r2SCAN+U predicts that Fe2InSnO6 [P1] has a minimum Fe–O interatomic distance of 1.98 Å, a minimum Sn–O interatomic distance of 2.04 Å and a minimum In–O interatomic distance of 2.10 Å. r2SCAN gives intermetallic HfMnIrAl [I-4m2, no. 119] a minimum Hf–Ir interatomic distance of 2.74 Å, a minimum Hf–Mn interatomic distance of 2.74 Å and a minimum Mn–Al interatomic distance of 2.74 Å. r2SCAN+rVV10 predicts that intermetallic K<sub>2</sub>CaZnBi<sub>2</sub> [Ibam, no. 72] has a minimum Zn–Bi interatomic distance of 2.90 Å, a minimum Ca–Bi interatomic distance of 3.14 Å and a minimum K–Bi interatomic distance of 3.46 Å. r2SCAN+rVV10 gives the yttrium silver bismuth sulfide YAgBi<sub>2</sub>S<sub>5</sub> [Cmc2<sub>1</sub>, no. 36] a minimum Ag–S interatomic distance of 2.43 Å, a minimum Bi–S interatomic distance of 2.57 Å and a minimum Y–S interatomic distance of 2.69 Å.